Simulation summary

* AlCuNiZr in P63mc, No. 186: LDA (VWN) density of states within about 0.2 eV of the Fermi level 0.611 states/eV per atom